Computed values

H$_{2}$Si$_{2}$O$_{3}$ (C2, No. 5)
functional: the RPA on parting layers (on PBEsol's orbitals, with r²SCAN+D4's spacing and relaxation)
exfoliation energy by the RPA: 6.5 meV/Å²

Mo$_{2}$Re$_{3}$O$_{2}$N$_{8}$H$_{5}$ (Cm, No. 8)
functional: the RPA on parting layers (on PBEsol's orbitals, with r²SCAN+rVV10's spacing and relaxation)
exfoliation energy by the RPA: 96.7 meV/Å²

LiVO$_{2}$(OH)$_{2}$ (C2, No. 5)
functional: the RPA on parting layers (on PBEsol's orbitals, with r²SCAN+rVV10's spacing and relaxation)
exfoliation energy by the RPA: 26.4 meV/Å²

SbAsO$_{4}$ (P2$_{1}$/m, No. 11)
functional: the RPA on parting layers (on PBEsol's orbitals, with r²SCAN+D4's spacing and relaxation)
exfoliation energy by the RPA: 24.8 meV/Å²

AlMo3Si2(NH)2(OH)N6 (Cm)
functional: the RPA on parting layers (on PBEsol's orbitals, with r²SCAN+D4's spacing and relaxation)
exfoliation energy by the RPA: 84.2 meV/Å²

WONH (P3m1, No. 156)
functional: the RPA on parting layers (on PBEsol's orbitals, with r²SCAN+rVV10's spacing and relaxation)
exfoliation energy by the RPA: 68.1 meV/Å²

LiReO2F4 (P-421m)
functional: the RPA on parting layers (on PBEsol's orbitals, with r²SCAN+rVV10's spacing and relaxation)
exfoliation energy by the RPA: 12.8 meV/Å²

PbS (Cmcm, No. 63)
functional: the RPA on parting layers (on PBEsol's orbitals, with r²SCAN+rVV10's spacing and relaxation)
exfoliation energy by the RPA: 27.4 meV/Å²

AlSiS$_{3}$ (R$\bar{3}$, No. 148)
functional: the RPA on parting layers (on PBEsol's orbitals, with optB86b-vdW's spacing and relaxation)
exfoliation energy by the RPA: 15.7 meV/Å²

CuGaAlO$_{3}$(OH) (Pmn2$_{1}$, No. 31)
functional: the RPA on parting layers (on PBEsol's orbitals, with r²SCAN+D4's spacing and relaxation)
exfoliation energy by the RPA: 72.5 meV/Å²

Ge3As2Te6 (P63mc)
functional: the RPA on parting layers (on PBEsol's orbitals, with rev-vdW-DF2's spacing and relaxation)
exfoliation energy by the RPA: 17.8 meV/Å²

ScSbO$_{3}$ (R$\bar{3}$, No. 148)
functional: the RPA on parting layers (on PBEsol's orbitals, with r²SCAN+rVV10's spacing and relaxation)
exfoliation energy by the RPA: 9.6 meV/Å²